Computed values

At the r²SCAN level, TaAl3 in I4/mmm (D022 structure, in tension along [111], other stresses relaxed) (remark: this method missed its lab check; in r2SCAN an instability sets in before the peak) shows a theoretical tensile strength, taken at the first true-stress peak of 23.1 GPa and an ideal strength to Young's modulus ratio of 0.082.

According to PBEsol, an ordered substitutional alloy with Y occupying 1/16 of the Mo sites in Mo in Im-3m, no. 229 (Mo15Y (Pm-3m), neutral cell, [100] uniaxial tension with lateral and shear stresses relaxed) (remark: not checked against measurements; earlier instabilities weren't tested) has a theoretical tensile strength, taken at the first true-stress peak of 24.6 GPa, an ε_eng at peak tensile stress of 12.5 % and an ideal tensile strength change (σ_alloy − σ_host)/σ_host of -18.4 %.

According to r²SCAN, BaZrO3 in Pm-3m (cubic perovskite structure, in tension along [100], other stresses relaxed) (remark: this method missed its lab check; in r2SCAN an instability sets in before the peak) has a theoretical tensile strength, taken at the first true-stress peak of 21.9 GPa and an ideal strength to Young's modulus ratio of 0.077.

According to PBEsol, CdS in P63mc (wurtzite structure, in tension along [0001], other stresses relaxed) (remark: the same calculation in r2SCAN missed its lab check) has a theoretical tensile strength, taken at the first true-stress peak of 11.0 GPa.

According to RPBE, CuPd in Pm-3m (in tension along [100], other stresses relaxed) (remark: the same calculation in r2SCAN missed its lab check; so low a stress is rough, and there may be a later peak; in r2SCAN an instability sets in before the peak) has a theoretical tensile strength, taken at the first true-stress peak of 1.26 GPa.

According to PBEsol, ideal, defect-free fcc Cu (pure uniaxial strain normal to (55-1) at 0 K, in the smallest cell, which cannot slip) (remark: not checked against measurements) has an ideal tensile strength (maximum normal stress) of 23.0 GPa.

According to RPBE, the Σ9 (221)[1-10] symmetric tilt GB in fcc Ag with substitutional Ga (GB coverage: 1 Ga/(0.51 nm²), loading: tension along the GB normal, T: 0 K, lateral lattice: fixed, bicrystal: 80 sites, min. width: 5.8 Å, GB spacing: 14 Å) (remark: not checked against measurements; usually a few % past an instability) has an ideal tensile strength (maximum normal stress) of 5.3 GPa.